| compound | symmetry | system | theory | remark | result |
|---|---|---|---|---|---|
| Ta2Si | I4/mcm | free-standing [100] NW (diameter 0.83 nm), wire stoichiometry Ta14Si7, 21 atoms in the 1D unit cell, temperature 300 K, axial current flow | PBEsol + non-self-consistent spin-orbit coupling on rescaled r2SCAN geometries | not checked against measurements; functionals differ widely on its moments | ballistic conductance for a Fermi level shift of -0.2 eV 1.33 G₀; ballistic conductance for a Fermi level shift of -0.1 eV 1.93 G₀; ballistic conductance for a Fermi level shift of +0.1 eV 1.49 G₀; ballistic conductance for a Fermi level shift of +0.2 eV 2.05 G₀ |
| TiSi2 | Fddd | free-standing 1.57 nm diameter [100] nanowire, with a the shortest axis and c the longest, 66 atoms per repeat, as Ti22Si44, 300 K, current along the wire | PBEsol on rescaled r2SCAN geometries | not checked against measurements; partly reconstructed from the ideal cut | ballistic conductance for a Fermi level shift of -0.2 eV 11.9 G₀; ballistic conductance for a Fermi level shift of -0.1 eV 11.2 G₀; ballistic conductance for a Fermi level shift of +0.1 eV 9.41 G₀; ballistic conductance for a Fermi level shift of +0.2 eV 7.48 G₀ |
| ZrN | Fm-3m | free-standing [100] NW (diameter 0.45 nm), wire stoichiometry Zr3N3, 6 atoms in the 1D unit cell, temperature 300 K, axial current flow | RPBE on rescaled r2SCAN geometries | not checked against measurements; run without spin, though it may be magnetic | ballistic conductance for a Fermi level shift of -0.2 eV 1.00 G₀; ballistic conductance for a Fermi level shift of -0.1 eV 1.02 G₀; ballistic conductance for a Fermi level shift of +0.1 eV 1.98 G₀; ballistic conductance for a Fermi level shift of +0.2 eV 2.00 G₀ |
| PtAl2 | Fm-3m | free-standing [100] NW (diameter 0.47 nm), wire stoichiometry Al4Pt2, 6 atoms in the 1D unit cell, temperature 300 K, axial current flow | r2SCAN | not checked against measurements | conductance in the ballistic limit 1.96 G₀; ballistic conductance per unit cross-sectional area 0.874 ×10¹⁵ S/m²; area-normalized ballistic conductance relative to bulk 0.948; (σ/τ)/(σ/τ)_bulk at equal constant τ 0.575 |
| Nb3Al | Pm-3n | free-standing [100] NW (diameter 0.83 nm), wire stoichiometry Al4Nb12, 16 atoms in the 1D unit cell, temperature 300 K, axial current flow | r2SCAN | not checked against measurements; magnetic here, unlike the bulk, perhaps spuriously; another spin state competes; another spin state is nearly tied, and may conduct very differently; very sensitive to the Fermi level | conductance in the ballistic limit 1.34 G₀; ballistic conductance per unit cross-sectional area 0.191 ×10¹⁵ S/m²; area-normalized ballistic conductance relative to bulk 0.198; (σ/τ)/(σ/τ)_bulk at equal constant τ 0.258; max(Gup, G_down)/G_total in the ballistic limit 83 % |
| W2N | I4_1/amd | free-standing [110] NW (diameter 0.55 nm), wire stoichiometry W8N4, 12 atoms in the 1D unit cell, temperature 300 K, axial current flow | r2SCAN | not checked against measurements; partly reconstructed from the ideal cut; magnetic here, unlike the bulk, perhaps spuriously; functionals differ widely on its moments; its moments gain little, and may vanish with more k-points; gapped, so only thermal carriers conduct and the value is very unsure | conductance in the ballistic limit 0.0909 G₀; ballistic conductance per unit cross-sectional area 0.0295 ×10¹⁵ S/m²; area-normalized ballistic conductance relative to bulk 0.0340; (σ/τ)/(σ/τ)_bulk at equal constant τ 0.0053 |
| Pt2Si | I4/mmm | free-standing [110] NW (diameter 0.46 nm), wire stoichiometry Pt4Si2, 6 atoms in the 1D unit cell, temperature 300 K, axial current flow | PBEsol + non-self-consistent spin-orbit coupling on rescaled r2SCAN geometries | not checked against measurements; partly reconstructed from the ideal cut | conductance in the ballistic limit 1.94 G₀; ballistic conductance per unit cross-sectional area 0.912 ×10¹⁵ S/m²; area-normalized ballistic conductance relative to bulk 1.77; (σ/τ)/(σ/τ)_bulk at equal constant τ 1.83 |
| Ta2N | P-3m1 | free-standing [10-10] NW (diameter 0.62 nm), wire stoichiometry Ta8N4, 12 atoms in the 1D unit cell, temperature 300 K, axial current flow | RPBE on rescaled r2SCAN geometries | not checked against measurements; very sensitive to the Fermi level | conductance in the ballistic limit 1.96 G₀; ballistic conductance per unit cross-sectional area 0.496 ×10¹⁵ S/m²; area-normalized ballistic conductance relative to bulk 0.727; (σ/τ)/(σ/τ)_bulk at equal constant τ 0.353; majority-spin fraction of the ballistic conductance 54 % |
| HfN | Fm-3m | free-standing [100] NW (diameter 0.44 nm), wire stoichiometry Hf3N3, 6 atoms in the 1D unit cell, temperature 300 K, axial current flow | r2SCAN | not checked against measurements; magnetic here, unlike the bulk, perhaps spuriously; another spin state competes | ballistic conductance for a Fermi level shift of -0.2 eV 1.00 G₀; ballistic conductance for a Fermi level shift of -0.1 eV 1.04 G₀; ballistic conductance for a Fermi level shift of +0.1 eV 1.52 G₀; ballistic conductance for a Fermi level shift of +0.2 eV 1.86 G₀ |
| TaSi2 | P6222 | free-standing 0.83 nm diameter [2-1-10] nanowire, 18 atoms per repeat, as Ta6Si12, 300 K, current along the wire | PBEsol + non-self-consistent spin-orbit coupling on rescaled r2SCAN geometries | not checked against measurements; partly reconstructed from the ideal cut; very sensitive to the Fermi level | conductance in the ballistic limit 2.78 G₀; ballistic conductance per unit cross-sectional area 0.398 ×10¹⁵ S/m²; area-normalized ballistic conductance relative to bulk 1.07; (σ/τ)/(σ/τ)_bulk at equal constant τ 1.09 |
| Pd2Si | P-62m | free-standing 1.24 nm diameter [0001] nanowire, 30 atoms per repeat, as Pd20Si10, 300 K, current along the wire | RPBE on rescaled r2SCAN geometries | not checked against measurements | conductance in the ballistic limit 5.05 G₀; ballistic conductance per unit cross-sectional area 0.315 ×10¹⁵ S/m²; area-normalized ballistic conductance relative to bulk 0.662; (σ/τ)/(σ/τ)_bulk at equal constant τ 0.370 |
| PdSi | Pnma | free-standing [100] NW (diameter 0.45 nm), wire stoichiometry Pd3Si3, 6 atoms in the 1D unit cell, temperature 300 K, axial current flow | RPBE on rescaled r2SCAN geometries | not checked against measurements; partly reconstructed from the ideal cut | ballistic conductance for a Fermi level shift of -0.2 eV 0.723 G₀; ballistic conductance for a Fermi level shift of -0.1 eV 0.0471 G₀; ballistic conductance for a Fermi level shift of +0.1 eV 0.125 G₀; ballistic conductance for a Fermi level shift of +0.2 eV 1.35 G₀ |
| TaN | P-6m2 | free-standing [2-1-10] NW (diameter 1.56 nm), wire stoichiometry Ta26N26, 52 atoms in the 1D unit cell, temperature 300 K, axial current flow | RPBE on rescaled r2SCAN geometries | not checked against measurements | conductance in the ballistic limit 11.8 G₀; ballistic conductance per unit cross-sectional area 0.470 ×10¹⁵ S/m²; area-normalized ballistic conductance relative to bulk 11.4; (σ/τ)/(σ/τ)_bulk at equal constant τ 10.5; majority-spin fraction of the ballistic conductance 55 % |